Ni at the Σ7 symmetric tilt grain boundary of bcc Mo with boundary plane (321) and tilt axis [-111], Γ = 1/0.93 atoms/nm² by r2SCAN (remark: this method missed its lab check) => segregation energy at the most stable site, relative to a substitutional site in bulk Mo (negative = favorable segregation) -1.35 eV